Calculated properties

reaction Rh(Me-amd)(CO)2* → Rh(CO)2* + Me-amd* on Rh(111) precovered with 5.1 C2H5 per nm², 1.57 nm² cell, Me-amd: N,N'-dimethylacetamidinate by RPBE//rev-vdW-DF2 (remark: any barrier to entering the layer is left out; no saddle, and the path may rise further) → E_max of the proposed path vs. gas-phase reactant 3.82 eV
dissociation of adsorbed IrCl(CO)3 into Ir(CO)3* and Cl* on the Al/Ir-terminated (110) surface of IrAl at a Cl precoverage of 5.9 nm⁻², in-plane cell area 1.02 nm² by rev-vdW-DF2 (remark: this method missed its lab check on clean surfaces' barriers; the layer rearranges into a higher form than its reference, and a lower one may exist; the barrier may be far too high, as the top wasn't joined to the reactant; no saddle, as the path falls straight to the products) → E_max of the proposed path vs. gas-phase reactant -1.58 eV